missing O atom with H added, near the boundary of amorphous HfO2 on amorphous In2O3, 0.0 Å into the amorphous HfO2 from interface 1; HSE06 (remark: one site in one model; shallow levels aren't counted; the passivant doesn't stay bonded at the defect; includes a wider rearrangement of the stack; its depth differs with its charge); charge state stable throughout the band gap of amorphous In2O3 3 e